Simulation summary

Task: estimate the DFT (r2SCAN) result for HfNb₅Pd₂ (No. 71) (+1% (100) biaxial strain).
Answer: d_max from Pd to its first coordination shell 3.148 Å and strain along the (100) plane normal -1.600 %

Q: What does optPBE-vdW give for PtSSe (No. 12)?
A: The average volume per atom is 22.6 Å3/atom.

Q: What does PET-OMat-S+D3(BJ) (machine-learned potential) give for GaAl2N3 (P4/nmm) (+1.2% biaxial strain in the (110) plane)?
A: The average volume per atom is 8.8 Å3/atom.

Q: What does EV93 give for RbClF (No. 139) (keeping the CsClF lattice)?
A: The average ε∞ is 2.371, the long-wavelength refractive index n∞ averaged over polarisation directions is 1.540 and the signed birefringence (nε − nω) is 0.435.

Task: estimate the hybrid DFT (HSE06) result for Sn5Ge4C3 (P3m1).
Answer: mean density of states in a window of roughly ±0.4 eV centred on EF 0.316 states/eV per atom

Task: estimate the r²SCAN-L result for ZnNbPt₂ (No. 123).
Answer: mean density of states in a window of roughly ±0.2 eV centred on EF 0.396 states/eV per atom

Task: estimate the HISS result for CaMg₃Ge₈ (No. 166).
Answer: average volume per atom 21.5 Å3/atom

Task: estimate the r²SCAN+D3(BJ) result for C2Br4S2 (P21/c).
Answer: lowest ω_opt(Γ) (< 0 if imaginary) 18.37 cm-1, average ε∞ 3.650 and long-wavelength refractive index n∞ averaged over polarisation directions 1.911